Formula & System & Theory & Remark & Thermodynamically stable charge state across the entire band gap of Si [e] \\
\hline
dangling bond on a Si atom bonded to three Si, with added OH, near the interface of HfSiO₄ on Si(001) & in the silicon layer, 0.6 Å away from interface 2 with HfSiO₄, bottom (001) face & HSE06 & one site in one model; shallow levels aren't counted; a lower structure may be missing; its depth differs with its charge & 0.00 \\
an O vacancy near the interface of nitrided SiO2 on Si(001) & 5.4 Å into the amorphous SiO2 from interface 1, at a site bonded to 2 Si & TASK & one site in one model; shallow levels aren't counted & 0.00 \\